Simulation summary

Task: estimate the HSE06@PBE result for GaAl4Sb5 (#44) (under biaxial strain of -1.5% in the (010) plane).
Answer: computed direct gap E_g,dir 1.609 eV
As measured, Al0.8Ga0.2Sb (alloy, F-43m) has a band gap of 1.49 eV (300 K, cast ingot, p-type 8.6e17 to 2.8e18 cm-3, optical).

Task: estimate the r2SCAN+D3(BJ) result for H2O (P42nm) (+2.4% uniaxial strain along [001]).
Answer: computed direct gap E_g,dir 6.413 eV
As measured, unstrained H2O (ice, P63/mmc) has an optical gap of 7.4 eV (ultraviolet absorption edge).

Task: estimate the DFT-PBE result for ZrTi3O8 (#115) (under biaxial strain of -3.6% in the (110) plane).
Answer: computed direct gap E_g,dir 2.087 eV

Q: What does DFT-PBE give for h-ScN (#194)?
A: The computed direct gap E_g,dir is 1.174 eV.
Measurements on ScN (rock-salt, Fm-3m) find a smallest direct gap of 2.1 eV.

Q: What does HSE06@PBE give for AlN (pressure: 10 GPa)?
A: The computed direct gap E_g,dir is 5.902 eV.
Measurements on AlN (adamantine, P63mc) at ambient pressure find a band gap of 6.2 eV (300 K).

Task: estimate the r2SCAN+rVV10 result for InAlN2 (#156) (under biaxial strain of +1.5% in the (0001) plane).
Answer: computed direct gap E_g,dir 1.401 eV
In the lab, Al0.5In0.5N (alloy, wurtzite, P63mc) shows an optical gap of 2.56 eV (film, sputtered on sapphire, degenerate n-type 10^20-10^21 cm-3, Burstein-Moss shifted).

Q: What does r2SCAN+D3(BJ) give for In2GaP2As (#44) (under biaxial strain of -0.75% in the (001) plane)?
A: The computed direct gap E_g,dir is 0.616 eV.

Task: estimate the DFT (LDA) result for MgIr2O4 (Fd-3m).
Answer: computed direct gap E_g,dir 0.969 eV

Task: estimate the DFT (LDA) result for MoSSe (#186).
Answer: computed direct gap E_g,dir 1.608 eV

Q: What does DFT-PBEsol give for ScAlN2 (#141)?
A: The computed direct gap E_g,dir is 0.934 eV.

Task: estimate the hybrid DFT (HSE06) result for a freestanding sheet of HfS2.
Answer: computed direct gap E_g,dir 2.985 eV

Q: What does LAK give for PbHfO2S (#123) (pressure: 3 GPa)?
A: The computed direct gap E_g,dir is 2.206 eV.

Q: What does GW (G₀W₀@PBE) give for YInN2 (R-3m) (at 4.5 GPa)?
A: The computed direct gap E_g,dir is 2.826 eV.

Task: estimate the HSE06@PBE result for NaAuC2N2 (#148).
Answer: computed direct gap E_g,dir 2.098 eV

Task: estimate the GW (G₀W₀@PBE) result for Ga2AsCl (#31) (under biaxial strain of +2% in the (001) plane).
Answer: computed direct gap E_g,dir 1.376 eV

Task: estimate the GW (G₀W₀@PBE) result for ZnO (#194).
Answer: computed direct gap E_g,dir 1.819 eV
As measured, ZnO (wurtzite, P63mc) has a band gap of 3.37 eV (bulk).

Task: estimate the DFT (LDA) result for Zn7S2Se5 (R3m) (+2.25% uniaxial strain along [0001]).
Answer: computed direct gap E_g,dir 1.113 eV

Task: estimate the HSEsol result for a freestanding sheet of HfSeTe.
Answer: computed direct gap E_g,dir 1.291 eV

Task: estimate the hybrid DFT (HSE06) result for Mg2Zn2S3Se (#156).
Answer: computed direct gap E_g,dir 2.999 eV

Task: estimate the vdW-DF-cx result for ZrSiO4 (Cmmm).
Answer: computed direct gap E_g,dir 1.326 eV

Task: estimate the HSEsol result for a freestanding sheet of CuAlTe2 (+6% in-plane uniaxial strain perpendicular to the shortest lattice vector, other dimensions fixed).
Answer: computed direct gap E_g,dir 1.324 eV

Task: estimate the DFT-PBE result for a freestanding sheet of W2MoS3Se3.
Answer: computed direct gap E_g,dir 1.742 eV

Q: What does PBE0@PBE give for Mg2SiGeO6 (#146) (under biaxial strain of +1% in the (0001) plane)?
A: The computed direct gap E_g,dir is 7.395 eV.

Q: What does rSCAN give for Sr3HfSnO7 (#107)?
A: The computed direct gap E_g,dir is 4.116 eV.